Simulation summary

pristine Ta(110), surface Ta atom (bonded to H and 10 Ta, and to Si of the adsorbate; 0.1 Å above the adsorbate-free surface's top heavy atom) beside reacted SiH(NMe2)3 (split into C6H18N3Si (on Ta) and H (on Ta)), coverage 0.81 per nm²
functional: r²SCAN+rVV10
remark: other products may be lower
length of the Ta–H bond: 1.98 angstrom
shortest Ta–Ta bond: 2.82 angstrom
maximum bond distance r_max(Ta–Ta): 3.33 angstrom
substrate–adsorbate bond distance d(Ta–Si): 2.66 angstrom